DFT results

PET-OMAD-S+D3(BJ) (machine-learned potential) gives MgHgCdS3 (P3m1, no. 156) (remark: without LO-TO splitting) a highest zone-center phonon frequency of 361 cm-1.